First-principles data

When CsKSn2Bi2 (space group P3m1) is calculated with r²SCAN shifted to the HSE06 gap + spin-orbit coupling, the calculated onset above band gap is 0.11 eV, the onset of direct absorption at 10 per μm is 1.20 eV, the direct absorption at 589 nm is 39 per μm and the efficiency of an ideal solar cell 0.5 μm thick by direct absorption is 0.5 %.
When Gd2CoSiI2 (space group P3m1) is calculated with r²SCAN+rVV10, the mean Bader basin volume (Gd) is 18.1 Å³, the mean Bader basin volume (Co) is 18.9 Å³, the mean Bader basin volume (Si) is 21.1 Å³ and the mean Bader basin volume (I) is 43.2 Å³.
We ran r²SCAN+U on Mn5SnO8 (space group I-4m2) and found that its largest spin moment within a sphere is 3.95 μB.
When K3BeZr6Cl15 (space group C2/c) is calculated with r²SCAN + spin-orbit coupling, the valence spin splitting is 0.00 meV, the valence spin splitting coefficient α is 0.00 eV Å, the conduction spin splitting is 0.00 meV and the conduction spin splitting coefficient α is 0.00 eV Å.
We ran r2SCAN on Na8CmO6 (space group P-1) and found that its electron mass (at 12° from c) is 3.5 m_e, its electron mass (at 30° from [101]) is 5.3 m_e and its electron mass (at 11° from the normal to the ac plane) is 8.5 m_e.
We ran r²SCAN+U+rVV10 on HgCrBr3 (space group R-3) and found that its field gradient Vzz (Cr) is 0.194 ×10²¹ V/m², its field gradient's asymmetry (Cr) is 0.00, its quadrupole coupling size (Cr) is 0.705 MHz, its highest NQR line (Cr) is 0.352 MHz, its field gradient Vzz (Br) is -28.5 ×10²¹ V/m² and its field gradient's asymmetry (Br) is 0.18.
We ran r²SCAN+rVV10 on C5H12F5N2P (space group Cc) and found that its hole mass (along b) is 5.4 m_e, its hole mass (at 18° from [101]) is 6.8 m_e and its hole mass (at 12° from [10−1]) is 13 m_e.
When BaMgZn2Ga2 (space group P-3m1) is calculated with r2SCAN, the electrons per atom (filled shells, Ba 5p) is 6.0, the band centre from the Fermi level (filled shells, Ba 5p) is -13.68 eV, the electrons per atom (filled shells, Zn 3d) is 10, the band centre from the Fermi level (filled shells, Zn 3d) is -7.58 eV, the electrons per atom (filled shells, Ga 4s) is 1.6 and the band centre from the Fermi level (filled shells, Ga 4s) is -6.31 eV.
When Ni2Pd2Pt5 (space group C2/m) is calculated with r2SCAN, the electrons per atom (filled shells, Ni 3d) is 8.6, the band centre from the Fermi level (filled shells, Ni 3d) is -2.31 eV, the electrons per atom (filled shells, Pd 4d) is 9.3, the band centre from the Fermi level (filled shells, Pd 4d) is -2.96 eV, the electrons per atom (filled shells, Pt 5d) is 9.0 and the band centre from the Fermi level (filled shells, Pt 5d) is -3.38 eV.
We ran HSE06 on PbLuCuS3 (space group Cmcm) and found that its calculated least direct gap is 2.62 eV, its calculated band gap with spin-orbit coupling is 1.96 eV and its calculated least direct gap with spin-orbit coupling is 2.36 eV.
We ran r2SCAN on CsRb3Cd2Ge2 (space group Pm) and found that its distance to the next valence band is 0.45 eV.
When CaFeGe (space group P4/nmm) is calculated with r2SCAN, the mean Bader basin volume (Ca) is 14.8 Å³, the mean Bader basin volume (Fe) is 14.8 Å³ and the mean Bader basin volume (Ge) is 30.7 Å³.
We ran r²SCAN+U on LuWO4 (space group I4_1/a) and found that its mean Bader basin volume (Lu) is 11.3 Å³, its mean Bader basin volume (W) is 11.0 Å³ and its mean Bader basin volume (O) is 12.4 Å³.
When RbPuSiS4 (space group P-1) is calculated with r²SCAN+rVV10, the hole mass (at 6° from the normal to the ac plane) is 14 m_e and the hole mass (at 6° from a) is 37 m_e.
When Y5Cu3 (space group P4/mmm) is calculated with r2SCAN, the electrons per atom (filled shells, Y 4d) is 2.2, the band centre from the Fermi level (filled shells, Y 4d) is -1.60 eV, the electrons per atom (filled shells, Cu 3d) is 9.7 and the band centre from the Fermi level (filled shells, Cu 3d) is -3.21 eV.
We ran r2SCAN on Ba5SrGa4 (space group C2/m) and found that its nearest neighbours (Ga–Ga) is 2.62 Å, its nearest neighbours (Sr–Ga) is 3.33 Å and its nearest neighbours (Ba–Ga) is 3.37 Å.
When C23H29O4P (space group P1) is calculated with r²SCAN+rVV10, the electrons per atom (filled shells, O 2p) is 4.7 and the band centre from the valence band top (filled shells, O 2p) is -2.74 eV.
We ran r2SCAN on NaAgF5 (space group C2/c) and found that its interband ε2 (3 eV) is 2.0 and its interband ε2 (5 eV) is 1.5.
We ran r2SCAN on Ca2CuO2Cl (space group R-3m) and found that its electron density of states mass is 3.1 m_e, its effective density of conduction states at 300 K is 1.4e+20 per cm³, its distance to the next conduction band is 1.75 eV, its hole mass is 19 m_e, its hole density of states mass is 34 m_e and its effective density of valence states at 300 K is 5.1e+21 per cm³.
When AgCu2SbSe4 (space group I-42m) is calculated with HSE06 + spin-orbit coupling, the electron mass in the lightest direction is 0.056 m_e, the electron mass in the heaviest direction is 0.072 m_e, the electron density of states mass is 0.054 m_e, the effective density of conduction states at 300 K is 3.1e+17 per cm³, the hole mass is 0.61 m_e and the hole mass in the lightest direction is 0.54 m_e.
When TaPt9In2 (space group P4/mmm) is calculated with r2SCAN, the mean Bader basin volume (Ta) is 11.5 Å³, the mean Bader basin volume (Pt) is 17.2 Å³ and the mean Bader basin volume (In) is 13.0 Å³.
When Rb2ZrO3 (space group Cmcm) is calculated with r²SCAN shifted to the HSE06 gap, the onset of direct absorption at 1 per μm is 5.58 eV, the calculated onset above band gap is 0.49 eV, the onset of direct absorption at 10 per μm is 6.08 eV, the direct absorption at 589 nm is 0.00 per μm and the efficiency of an ideal solar cell 0.5 μm thick by direct absorption is 0.0 %.
We ran r2SCAN on Sr2SbO2Se2 (space group C2/m) and found that its unscreened plasma energy of free electrons is 2.04 eV, its least unscreened plasma energy over polarisations is 0.54 eV, its lowest plasmon is 1.13 eV, its interband onset is 1.91 eV, its width of clear window above plasmon is 0.78 eV and its sunlight absorbed by an opaque piece is 76 %.
When Tl4PbSe3 (space group I4/mcm) is calculated with r²SCAN+rVV10, the energy above hull is 8 meV/atom, the cohesive energy is 3.06 eV/atom, the density is 9.27 g/cm³ and the formation energy with spin-orbit coupling is -0.402 eV/atom. Experiment gives Tl4PbSe3 (tetragonal, P4/ncc) a density of 9.067 g/cm³ (calculated from lattice parameters, X-ray).